{"formula": "VPt9Ga2", "sg": "P4/mmm", "xc": "r2SCAN meta-GGA", "E_form [eV atom⁻¹]": -0.50}
{"formula": "La2Mg15Ag2", "sg": "R-3m", "xc": "r2SCAN meta-GGA", "E_form [eV atom⁻¹]": -0.08}
{"formula": "Ba2Mg4In3Sn", "sg": "P-4m2", "xc": "r2SCAN meta-GGA", "E_form [eV atom⁻¹]": -0.40}
{"formula": "BaCr4Sb2O12", "sg": "I4/m", "xc": "r²SCAN+U", "E_form [eV atom⁻¹]": -2.30}
{"formula": "Y3InAl3", "sg": "C2/m", "xc": "r2SCAN meta-GGA", "E_form [eV atom⁻¹]": -0.51}
{"formula": "Sr2Cu4Ge3Si", "sg": "P-4m2", "xc": "r2SCAN meta-GGA", "E_form [eV atom⁻¹]": -0.34}
{"formula": "Pd2CuIn", "sg": "I4/mmm", "xc": "r2SCAN meta-GGA", "E_form [eV atom⁻¹]": -0.44}
{"formula": "GdAsS", "sg": "Pnma", "xc": "r2SCAN meta-GGA", "E_form [eV atom⁻¹]": -1.77}